Computed values

When the boron-gallium pair (B_Ga–Ga_i) in hexagonal GaN (charge +1, Cs symmetry, local vibrational mode: the 2nd highest of 2, in a phonon gap) is calculated with HSE06 at r2SCAN's lattice (remark: its lab check passed, but had no case like this), the harmonic wavenumber is 499 cm-1.
When the band of the Si-O stretch of OH bonded to Si (mixed with the bend of OH bonded to Si; motion of the slab's own bonds; the highest in wavenumber of 3 such; one mode per cell) at the reacting site after the step (O)2Hf(NEtMe)2* + H2O → (O)2Hf(NEtMe)(OH)* + HNEtMe (earlier: Hf(NEtMe)4 binds at O-H and loses NEtMe as HNEtMe, then the grafted group loses NEtMe as HNEtMe to another O-H) on amorphous SiO2 with 4.1 OH/nm² (1.5 nm² surface cell) is calculated with rev-vdW-DF2 (remark: such values missed their lab check in r2SCAN+rVV10; one small patch, and a learned potential made the glass; the product may have lower forms), the harmonic wavenumber is 1027 cm-1.
When the band of the scissor of NH2 bonded to Si (4 modes per cell) at the reacting site before the step N-H* + Hf(NMe2)4 → N-Hf(NMe2)3* + HNMe2 on β-Si3N4(10-10) with 4.5 NH2 and 4.5 NH per nm² (1.3 nm² cell) is calculated with r2SCAN+rVV10 (remark: such values missed their lab check in r2SCAN+rVV10), the harmonic wavenumber (intensity-weighted mean) is 1583 cm-1 and the harmonic wavenumber with D in place of H is 1178 cm-1.
We ran r2SCAN+rVV10 on the band of the bend of OH bonded to Al and Hf (the higher in wavenumber of 2 such; one mode per cell) at the reacting site after the step O-H* + HfCl4 → O-HfCl3* + HCl on OH/H-terminated AlN(10-10) (one OH on each surface Al, one H on each surface N) (0.9 nm² surface cell) (remark: the product may have lower forms) and found that its harmonic wavenumber is 1064 cm-1 and its harmonic wavenumber with D in place of H is 800 cm-1.